DFT results

## manganese at a Σ = 17 (410)[001] symmetrical tilt boundary in an fcc copper bicrystal, Cu substitutional site, 2.7 Å off the boundary plane, 1 solute/0.79 nm²
DFT (r2SCAN) results
remark: this method missed its lab check
energy of the segregated solute minus that of the solute on a substitutional site in bulk Cu: -0.03 eV